AcNi2Sb2 [P4/nmm] | DFT (r2SCAN) | heat of formation: -0.71 eV atom⁻¹
NaZr2In3 [P4/mmm, #123] | r2SCAN+rVV10 | heat of formation: -0.32 eV atom⁻¹
NdInO3 [Pnma] | DFT (r2SCAN) | heat of formation: -2.77 eV atom⁻¹
SrYMgTaO6 [Pc, #7] | DFT (r2SCAN) | heat of formation: -3.39 eV atom⁻¹
CsPtGa2 [P-3m1, #164] | r2SCAN+rVV10 | heat of formation: -0.44 eV atom⁻¹
olivine magnesium orthosilicate | r2SCAN+rVV10 | heat of formation: -3.14 eV atom⁻¹ [lab value: formation enthalpy -519.8 kcal/mol (forsterite)]
Ni11Fe2O14 [P-1, #2] | hybrid DFT (HSE06) | heat of formation: -1.51 eV atom⁻¹
SrPbAlTaO6 [F-43m, #216] | DFT (r2SCAN) | heat of formation: -2.90 eV atom⁻¹